MoN (space group No. 62), interstitial rhenium diffusion, setting with b shortest and a longest by DFT-r2SCAN -> Bader charge of Re (in the lowest state) 0.79 e, magnetic moment of Re (in the lowest state) 0 μB, relaxation volume (in the lowest state) 23.2 Å³, shortest Re-N distance (in the lowest state) 1.90 Å, shortest Re-Mo distance (in the lowest state) 2.47 Å
β-Ga2O3 (space group C2/m), interstitial C, charge +1, spin 1/2, about C1 symmetry, nucleus: O with 1 C at 1.40 Å and 2 Ga at 1.93 to 2.10 Å, 1.4 Å from the atom with the most spin by PBEsol on HSE06 geometries (remark: this charge is never the stable one; the sign means little, as η is near 1) -> quadrupole coupling eQVzz/h of ¹⁷O -6.42 MHz
nitrogen substituting for oxygen together with added hydrogen near the amorphous HfO2/amorphous In2O3 interface, 0.6 Å deep in a-In2O3, measured from interface 1 by TASK (remark: one site in one model; a metastable level in HSE06; the glass itself may hold the carrier; the passivant doesn't stay bonded at the defect; includes a wider rearrangement of the stack; the same calculation in HSE06 missed its lab check) -> transition level above valence band of amorphous In2O3 (+3/+2) 1.65 eV
initially clean Ru(10-10) after adsorption of 6.5 Cl atoms per nm², lateral cell area of 0.92 nm² by rev-vdW-DF2//r2SCAN+rVV10 (remark: r2SCAN+rVV10 missed its lab check on level shifts; r2SCAN+rVV10's magnetism here may be an artefact) -> work function 5.16 eV, change in work function from the unmodified surface 0.14 eV
MgO (space group No. 225), substitutional palladium impurity at the magnesium site (PdMg), N↑ − N↓ equivalent to 2 μB at q = 0 and 1 μB at q = -1 by DFT-r2SCAN (remark: such barriers missed their lab check, and real ones can be far lower) -> Marcus capture barrier (electron capture at charge 0) 0.10 eV, classical capture barrier from the configuration-coordinate curves (hole capture at charge -1) 1.33 eV, Marcus capture barrier (hole capture at charge -1) 1.10 eV
amorphous In-Ga-Zn-O (In:Ga:Zn = 2:3:1), Ga atom (bonded to 5 O; 3.99 Å from the defect) at an O vacancy with one H 2.5 Å away (charge -1; as H on metal; the missing O was bonded to 2 In, 1 Ga and 1 Zn; the metals nearest to the vacant site are In at 1.6 Å, Ga at 1.7 Å, Zn at 2.3 Å, In at 2.6 Å and In at 3.5 Å) by DFT-r2SCAN (remark: not checked against measurements; a learned potential made the glass; metals trap two of the electrons, and in HSE06 such forms are almost never as stable as charge +1; without the cell's charged background, about 0.2 eV higher per unit of positive charge; with the core hole its sign may differ) -> initial-state Ga 1s binding-energy shift (relative to its element's mean in the defect-free film) 0.07 eV, initial-state Ga 1s binding-energy shift (relative to the same atom without the defect) -0.04 eV
amorphous In-Ga-Zn-O (In:Ga:Zn = 1:2:1), O atom (bonded to 1 In and 2 Ga; to 1 In, 2 Ga and 1 Zn without the defect; 2.68 Å from the defect) at an O vacancy (charge 0; the missing O was bonded to 2 In, 1 Ga and 1 Zn; nearest metals Zn at 1.7 Å, In at 2.1 Å, In at 2.1 Å, Ga at 2.5 Å and In at 3.3 Å) by LAK on r2SCAN geometries (remark: such values missed their lab check; a learned potential made the glass) -> quadrupole coupling C_Q of ¹⁷O 3.58 MHz
amorphous In2O3, In atom (bonded to 5 O; 3.16 Å from the defect) at interstitial H (charge +1; as a hydroxyl; nearest metals In at 2.6 Å, In at 2.7 Å, In at 2.7 Å, In at 2.9 Å and In at 2.9 Å) by HSE06 on r2SCAN geometries (remark: such values missed their lab check, which had only other elements; a learned potential made the glass) -> quadrupole coupling C_Q of ¹¹⁵In 287 MHz